crystal	theory	remark	result
Ni(cyclo[CCHCHCHCH]) adsorbed on Al/Ni-terminated NiAl(110)	rev-vdW-DF2	-	shortest bond from adsorbate Ni to surface Ni 2.33 Å; shortest adsorbate-to-substrate Ni–Al bond distance 2.42 Å; shortest adsorbate-to-substrate C–Al bond distance 2.05 Å; largest Ni-C bond length inside the adsorbate 2.17 Å; length of the longest C-C bond within the adsorbed species 1.46 Å
Ni(NO) adsorbate on Ni(111)	rev-vdW-DF2	a ligand is bound by another atom than usual	shortest bond from adsorbate Ni to surface Ni 2.32 Å; shortest adsorbate-to-substrate N–Ni bond distance 1.84 Å; intramolecular Ni–O bond length of the adsorbed species 1.91 Å; intramolecular N–O bond length of the adsorbed species 1.29 Å